compound & symmetry & method & result \\
\hline
wurtzite lithium chloride & - & DFT (r2SCAN) & Li-projected mean phonon frequency 321 cm⁻¹; Cl-projected mean phonon frequency 142 cm⁻¹ \\
Cs2PuO2Cl4 & C2/m & r2SCAN+rVV10 & Cs-projected mean phonon frequency 57 cm⁻¹; Pu-projected mean phonon frequency 128 cm⁻¹; O-projected mean phonon frequency 417 cm⁻¹; Cl-projected mean phonon frequency 147 cm⁻¹ \\
Ca$_3$As$_2$P & P$\bar{6}$2m & r2SCAN+rVV10 & Ca-projected mean phonon frequency 183 cm⁻¹; As-projected mean phonon frequency 141 cm⁻¹; P-projected mean phonon frequency 236 cm⁻¹ \\
Te$_2$SeO$_7$ & Pmn2$_1$ & r2SCAN+rVV10 & Te-projected mean phonon frequency 176 cm⁻¹; Se-projected mean phonon frequency 329 cm⁻¹; O-projected mean phonon frequency 429 cm⁻¹ \\
CdSnGeAsP & P1 & DFT (r2SCAN) & Cd-projected mean phonon frequency 85 cm⁻¹; Sn-projected mean phonon frequency 123 cm⁻¹; Ge-projected mean phonon frequency 161 cm⁻¹; As-projected mean phonon frequency 166 cm⁻¹; P-projected mean phonon frequency 265 cm⁻¹ \\
calcium tellurite & P2$_1$ & DFT (r2SCAN) & Ca-projected mean phonon frequency 211 cm⁻¹; Te-projected mean phonon frequency 180 cm⁻¹; O-projected mean phonon frequency 403 cm⁻¹ \\
lanthanum hafnium oxide pyrochlore & - & DFT (r2SCAN) & La-projected mean phonon frequency 129 cm⁻¹; Hf-projected mean phonon frequency 158 cm⁻¹; O-projected mean phonon frequency 402 cm⁻¹ \\
MnCoSb & Fm-3m & DFT (r2SCAN) & Mn-projected mean phonon frequency 177 cm⁻¹; Co-projected mean phonon frequency 214 cm⁻¹; Sb-projected mean phonon frequency 141 cm⁻¹ \\
Ti$_2$Ni$_2$GaBi & I$\bar{4}$2d & DFT (r2SCAN) & Ti-projected mean phonon frequency 224 cm⁻¹; Ni-projected mean phonon frequency 209 cm⁻¹; Ga-projected mean phonon frequency 172 cm⁻¹; Bi-projected mean phonon frequency 116 cm⁻¹ \\
HgZnSe2 & Cm & r2SCAN+rVV10 & Hg-projected mean phonon frequency 60 cm⁻¹; Zn-projected mean phonon frequency 143 cm⁻¹; Se-projected mean phonon frequency 154 cm⁻¹ \\
BaMg$_2$V$_2$O$_8$ & I4$_1$/acd & DFT (r2SCAN) & Ba-projected mean phonon frequency 100 cm⁻¹; Mg-projected mean phonon frequency 308 cm⁻¹; V-projected mean phonon frequency 425 cm⁻¹; O-projected mean phonon frequency 443 cm⁻¹ \\
Sr$_4$BiAsO & I4mm & r2SCAN+rVV10 & Sr-projected mean phonon frequency 112 cm⁻¹; Bi-projected mean phonon frequency 70 cm⁻¹; As-projected mean phonon frequency 115 cm⁻¹; O-projected mean phonon frequency 326 cm⁻¹ \\
Cu$_2$MgSiSe$_2$S$_2$ & C2 & DFT (r2SCAN) & Cu-projected mean phonon frequency 115 cm⁻¹; Mg-projected mean phonon frequency 239 cm⁻¹; Si-projected mean phonon frequency 367 cm⁻¹; Se-projected mean phonon frequency 159 cm⁻¹; S-projected mean phonon frequency 274 cm⁻¹ \\
La$_5$Ta$_2$O$_{12}$ & C2/m & DFT (r2SCAN) & La-projected mean phonon frequency 141 cm⁻¹; Ta-projected mean phonon frequency 163 cm⁻¹; O-projected mean phonon frequency 383 cm⁻¹ \\
HfCuSn & P6$_3$mc & DFT (r2SCAN) & Hf-projected mean phonon frequency 108 cm⁻¹; Cu-projected mean phonon frequency 142 cm⁻¹; Sn-projected mean phonon frequency 144 cm⁻¹ \\
Dy$_4$B$_6$O$_{15}$ & C2/c & DFT (r2SCAN) & Dy-projected mean phonon frequency 134 cm⁻¹; B-projected mean phonon frequency 845 cm⁻¹; O-projected mean phonon frequency 549 cm⁻¹ \\
SrLaFeSnO$_6$ & Pc & r2SCAN+U & Sr-projected mean phonon frequency 140 cm⁻¹; La-projected mean phonon frequency 126 cm⁻¹; Fe-projected mean phonon frequency 248 cm⁻¹; Sn-projected mean phonon frequency 221 cm⁻¹; O-projected mean phonon frequency 390 cm⁻¹ \\
Cs$_3$Al$_2$F$_9$ & P6$_3$/mmc & DFT (r2SCAN) & Cs-projected mean phonon frequency 65 cm⁻¹; Al-projected mean phonon frequency 451 cm⁻¹; F-projected mean phonon frequency 300 cm⁻¹ \\
Gd$_{11}$Y$_5$O$_{24}$ & C2 & DFT (r2SCAN) & Gd-projected mean phonon frequency 146 cm⁻¹; Y-projected mean phonon frequency 191 cm⁻¹; O-projected mean phonon frequency 389 cm⁻¹ \\
MgFeGeO4 & Imma & r2SCAN+U & Mg-projected mean phonon frequency 331 cm⁻¹; Fe-projected mean phonon frequency 223 cm⁻¹; Ge-projected mean phonon frequency 296 cm⁻¹; O-projected mean phonon frequency 467 cm⁻¹ \\
KLaO$_2$ & R$\bar{3}$m & DFT (r2SCAN) & K-projected mean phonon frequency 128 cm⁻¹; La-projected mean phonon frequency 135 cm⁻¹; O-projected mean phonon frequency 298 cm⁻¹ \\
CsYbS$_2$ & P6$_3$/mmc & r2SCAN+rVV10 & average phonon wavenumber 149 cm⁻¹; Debye temperature θ$_D$ from the average phonon frequency 285 K; largest gap in the phonon spectrum 66 cm⁻¹; zero-point energy 27.6 meV atom⁻¹; specific heat c$_v$ at 298 K 0.256 J/g·K \\
YGa$_2$ & P6/mmm & DFT (r2SCAN) & Y-projected mean phonon frequency 126 cm⁻¹; Ga-projected mean phonon frequency 159 cm⁻¹ \\
Ba$_2$Ni(OH)$_6$ & P2$_1$/c & r2SCAN+U & Ba-projected mean phonon frequency 99 cm⁻¹; Ni-projected mean phonon frequency 199 cm⁻¹; O-projected mean phonon frequency 340 cm⁻¹; H-projected mean phonon frequency 1633 cm⁻¹ \\
Ba$_2$InAlTe$_5$ & Cmc2$_1$ & r2SCAN+rVV10 & Ba-projected mean phonon frequency 81 cm⁻¹; In-projected mean phonon frequency 96 cm⁻¹; Al-projected mean phonon frequency 270 cm⁻¹; Te-projected mean phonon frequency 91 cm⁻¹ \\
CuRhAsO$_6$ & P$\bar{3}$1c & DFT (r2SCAN) & average phonon wavenumber 391 cm⁻¹; Debye temperature θ$_D$ from the average phonon frequency 750 K; largest gap in the phonon spectrum 37 cm⁻¹; zero-point energy 72.7 meV atom⁻¹; specific heat c$_v$ at 298 K 0.487 J/g·K \\
Sr2NiSbO6 & I4/m & r2SCAN+U & Sr-projected mean phonon frequency 138 cm⁻¹; Ni-projected mean phonon frequency 269 cm⁻¹; Sb-projected mean phonon frequency 236 cm⁻¹; O-projected mean phonon frequency 390 cm⁻¹ \\
hexagonal lithium manganese borate & - & r2SCAN+U & Li-projected mean phonon frequency 432 cm⁻¹; Mn-projected mean phonon frequency 192 cm⁻¹; B-projected mean phonon frequency 895 cm⁻¹; O-projected mean phonon frequency 483 cm⁻¹ \\
chromium orthovanadate-III & - & r2SCAN+U & Cr-projected mean phonon frequency 299 cm⁻¹; V-projected mean phonon frequency 416 cm⁻¹; O-projected mean phonon frequency 468 cm⁻¹ \\
K$_2$Hf$_3$OF$_{12}$ & R$\bar{3}$m & DFT (r2SCAN) & K-projected mean phonon frequency 119 cm⁻¹; Hf-projected mean phonon frequency 174 cm⁻¹; O-projected mean phonon frequency 528 cm⁻¹; F-projected mean phonon frequency 316 cm⁻¹ \\
melilite-type Ba$_2$FeGe$_2$O$_7$ & - & r2SCAN+U & Ba-projected mean phonon frequency 96 cm⁻¹; Fe-projected mean phonon frequency 196 cm⁻¹; Ge-projected mean phonon frequency 293 cm⁻¹; O-projected mean phonon frequency 422 cm⁻¹ \\
zinc silicate phase II & - & DFT (r2SCAN) & Zn-projected mean phonon frequency 188 cm⁻¹; Si-projected mean phonon frequency 580 cm⁻¹; O-projected mean phonon frequency 505 cm⁻¹ \\